compound & space group & system & method & remark & ionization potential [eV] & experimental value \\
\hline
wurtzite indium antimonide & P6$_{3}$mc & (10-10) surface plane, 8.1 Å thick film & DFT (PBE) & - & 4.6 & InSb (F-43m): ionisation energy 4.77 eV (photothreshold) \\
In$_{3}$Sb$_{3}$SeS$_{5}$Te$_{3}$ & - & free-standing 2D crystal & PBE+D3 & doubtful & 6.1 & - \\
ordered InSe$_{0.5}$S$_{0.5}$ & R3m & free-standing 2D crystal, 2-layer-thick film & rev-vdW-DF2 & - & 5.9 & - \\
Sc2GaN3 & Cmc21 & (100) surface, 5.4 Å film & DFT (PBEsol) & - & 3.2 & - \\
Mg$_{2}$CdZnO$_{4}$ & P4mm & (110) surface plane, 8.8 Å thick film & DFT (PBE) & - & 4.7 & - \\
SiO$_{2}$ (silica) & - & (10-10)-oriented film, with a thickness of about 7 Å & DFT (PBE) & - & 7.4 & - \\
wurtzite ZnTe & P63mc & (10-10) surface, 11.1 Å film & PBE+D3(BJ) & - & 5.1 & ZnTe (phase not stated): ionisation energy 5.76 eV (photothreshold) \\
SnPb$_{3}$O$_{4}$ & I4mm & free-standing 2D crystal, 2-layer-thick film & DFT (r2SCAN) & doubtful & 5.0 & - \\
ordered Mg$_{0.75}$Zn$_{0.25}$O & R-3m & (11-20) surface plane, 4.5 Å thick film & DFT (PBE) & - & 4.3 & - \\
KNa$_{2}$AuO$_{2}$ & Pnnm & (001) surface plane, 4.0 Å thick film & DFT (PBE) & - & 2.2 & - \\
trigonal ordered In$_{0.5}$Ga$_{0.5}$AlO$_3$ & P-3m1 & (10-10) facet, 11.0 Å thick film & PBE+D3(BJ) & - & 6.0 & - \\
2H-SnS2 & P-3m1 & sheet, 1 layer & PBE+D3 & - & 7.1 & SnS2 (P-3m1): ionisation energy 6.54 eV \\